crystal & symmetry & method & result \\
\hline
tetragonal NaSi2BO6 & #78 & DFT-PBEsol & formation energy -2.65 eV/atom \\
tetragonal NaTl2TaTe4 & #121 & r²SCAN+rVV10 & net magnetic moment 0.00 μB/atom \\
hexagonal TlGaBi & #194 & DFT (r2SCAN) & volume 27.4 Å³/atom \\
rhombohedral LuAuO2 & #166 & hybrid DFT (HSE06) & static dielectric constant 10.6 \\